Simulation summary

The reaction Hf(NMe2)4 → HfC8H24N4(H)* (in which the surface's O-H bond parts, with what it took from the surface in brackets; Hf(NMe2)4 = tetrakis(dimethylamido)hafnium) at a full inhibitor layer of 2,2,6,6-tetramethyl-3,5-heptanedione (enol) (bound by Hthd + OH* → C11H19O2* + H2O; 1.7 per nm²) on amorphous HfO2 with 6.7 OH per nm² (1.19 nm² cell) was studied in r2SCAN+rVV10 (remark: one patch of a glass that a learned potential made), where its interatomic distance between the reacting nitrogen and hydrogen atoms at the transition state equals 1.25 Å and its interatomic distance between the reacting oxygen and hydrogen atoms at the transition state equals 1.29 Å.